At the ωB97X-D3(BJ) level, the gas-phase reaction Ru(chd)(CO)2 + Si(OH)2(OSiH3)2 → RuH(OSi(OH)(OSiH3)2)(chd)(CO)2 (second reactant: a molecular model of a geminal silanol; surface modeled: silica; chd: 1,3-cyclohexadiene) (remark: the new group bends back onto the metal, which a surface may not allow) shows a charge on the ruthenium centre in the product by Hirshfeld partitioning of 0.33 e.